Simulation summary

| Formula | Symmetry | Theory | Result |
|---|---|---|---|
| Mn₂FeF₈ | I-42m, tetragonal | r²SCAN+U | CIELAB lightness L* 31; a* value -8; b* value -17; chroma (C*ab) 19 |
| Mg30ZnNiO32 | P4/mmm | r²SCAN+U | average Bader volume per Mg atom 4.4 Å³; average Bader volume per Zn atom 8.4 Å³; average Bader volume per Ni atom 8.7 Å³; average Bader volume per O atom 13.9 Å³ |
| Li₅Cr₂O₈ | P-1, triclinic | r²SCAN+U | magnetic polarization J 0.067 T; Fermi-level spin polarization 100 % |
| FrYMnSe3 | Cmcm | r²SCAN+rVV10 | largest local spin moment inside an integration sphere 4.14 μ_B |
| defect chalcopyrite cadmium aluminum sulfide | I-4, tetragonal | r²SCAN | mean net atomic charge of Cd from Bader analysis 0.96 e; mean net atomic charge of Al from Bader analysis 2.35 e; mean net atomic charge of S from Bader analysis -1.41 e |
| Cs3AgPo | P63/m | r²SCAN+rVV10 | Fermi-level DOS including spin-orbit effects 0.27 per eV per atom |
| Ac₂Sn₂O₇ | Fd-3m, cubic | r²SCAN with spin–orbit coupling | valence-band spin-splitting energy 0.00 meV; linear spin-splitting coefficient for holes 0.00 eV Å; conduction-band spin splitting 0.00 meV; coefficient α of the linear-in-k spin splitting in the conduction band 0.00 eV Å |
| Mn₂Pt₈Zn | C2/m, monoclinic | r²SCAN | electric field gradient Vzz at Mn -1.78 ×10²¹ V/m²; asymmetry parameter η of the Mn EFG tensor 0.02; size of the Mn NMR quadrupolar coupling CQ 14.2 MHz; frequency of the uppermost Mn NQR line 4.26 MHz; electric field gradient Vzz at Zn -1.05 ×10²¹ V/m²; asymmetry parameter η of the Zn EFG tensor 0.86 |